* Zr<sub>3</sub>PtNiAgAl<sub>3</sub> [P-62c, no. 190]: HSE06 (remark: doubtful: it includes the strain energy of another functional's geometry) ΔE relative to the P-6 configuration 8.168 meV atom⁻¹
* Mg3Y3RhCuZn [P-62m]: LDA (remark: doubtful: it includes the strain energy of another functional's geometry) ΔE relative to the P-6 configuration 1.602 meV atom⁻¹
* Ti6RuTeSe [P-62c]: optB86b-vdW (remark: doubtful: it includes the strain energy of another functional's geometry) ΔE relative to the P-6 configuration 18.79 meV atom⁻¹
* Sc<sub>6</sub>CuTeSe [P-62m, no. 189]: rMS-RPBEl (remark: doubtful: it includes the strain energy of another functional's geometry) ΔE relative to the P-6 configuration 2.510 meV atom⁻¹
* Zr3PtPdNiAl3 [P-62m]: TPSS (remark: doubtful: it includes the strain energy of another functional's geometry) ΔE relative to the P-6 configuration -1.758 meV atom⁻¹
* Zr<sub>3</sub>IrCoNiAl<sub>3</sub> [P-62m, no. 189]: vdW-DF-C09 (remark: doubtful: it includes the strain energy of another functional's geometry) ΔE relative to the P-6 configuration 1.587 meV atom⁻¹
* Y<sub>3</sub>IrCuNiAl<sub>3</sub> [P-62m, no. 189]: HSE06 (remark: doubtful: it includes the strain energy of another functional's geometry) ΔE relative to the P-6 configuration -3.570 meV atom⁻¹